Calculated properties

Calculations on PrBiSe2Cl2 in P4mm with HSE06 yield a largest spin moment on one atom of 1.908 μB.